{"formula": "CuNi3O4", "sg": "Cmmm", "xc": "r²SCAN+U", "rms displacement at 298 K (Cu, a) [Å]": 0.061, "rms displacement at 298 K (Cu, b) [Å]": 0.078, "rms displacement at 298 K (Cu, c) [Å]": 0.061, "rms displacement at 298 K (Ni, a) [Å]": 0.060, "rms displacement at 298 K (Ni, b) [Å]": 0.069, "rms displacement at 298 K (Ni, c) [Å]": 0.061}
{"formula": "ScSnNbO6", "sg": "P4_2nm", "xc": "DFT (r2SCAN)", "rms displacement at 298 K (Sc, c) [Å]": 0.059, "rms displacement at 298 K (Sc, perpendicular to c) [Å]": 0.073, "rms displacement at 298 K (Sn, c) [Å]": 0.052, "rms displacement at 298 K (Sn, perpendicular to c) [Å]": 0.061, "rms displacement at 298 K (Nb, c) [Å]": 0.053, "rms displacement at 298 K (Nb, perpendicular to c) [Å]": 0.065}
{"formula": "RbLiMoO4", "sg": "Cc", "xc": "hybrid DFT (HSE06)", "electronic permittivity": 2.48, "refractive index": 1.57, "birefringence": 0.006, "reflectance below the gap": 0.050, "electronic polarisability [Å³ per formula unit]": 10.2}
{"formula": "BaAu2SiSe4", "sg": "I222", "xc": "r²SCAN and r²SCAN+rVV10", "static dielectric constant": 12.6}
{"formula": "BaLaCuS3", "sg": "Pnma", "xc": "r²SCAN+SOC", "remark": "The undoped crystal's own electrons and holes change the coefficient by 10 μV/K or more up to 10¹⁸ per cm³ at 900 K, and the second set's often at heavier doping and lower temperature too. Those values hang on the gap, and on giving electrons and holes the same relaxation time. r2SCAN usually makes a gap too narrow. HSE06 gives these bands a gap of 1.92 eV", "undoped Seebeck coefficient with scattering by density of states (900 K) [μV/K]": -725}
{"formula": "anti-K2NiF4-type Ca4As2O", "xc": "DFT (r2SCAN)", "highest phonon frequency [cm-1]": 490, "highest longitudinal phonon frequency at gamma [cm-1]": 471, "mean phonon frequency [cm-1]": 189, "Debye temperature of the mean phonon frequency [K]": 362, "widest phonon gap [cm-1]": 40, "zero point energy [meV/atom]": 35.1}
{"formula": "Zn2NiSeO6", "sg": "C2/c", "case": "at 600 K", "xc": "r²SCAN+U", "frequency below which heat is carried in 100 nm grains (50%) [cm-1]": 68, "frequency below which heat is carried in 100 nm grains (90%) [cm-1]": 171}
{"formula": "AgScSi2O6", "sg": "C2/c", "xc": "DFT (r2SCAN)", "highest phonon frequency [cm-1]": 1114, "highest longitudinal phonon frequency at gamma [cm-1]": 1114, "mean phonon frequency [cm-1]": 451, "Debye temperature of the mean phonon frequency [K]": 865, "widest phonon gap [cm-1]": 122, "zero point energy [meV/atom]": 83.9}